Ba2IrN (I-42d) by r2SCAN+rVV10 → C_abs/V of a small sphere in water (400–700 nm) 26 μm²/μm³, C_abs/V of a small sphere in water (700–1350 nm) 11 μm²/μm³
ZrTi4In3 (P4/mmm) by r2SCAN meta-GGA → C_abs/V of a small sphere in water (400–700 nm) 16 μm²/μm³, C_abs/V of a small sphere in water (700–1350 nm) 5.0 μm²/μm³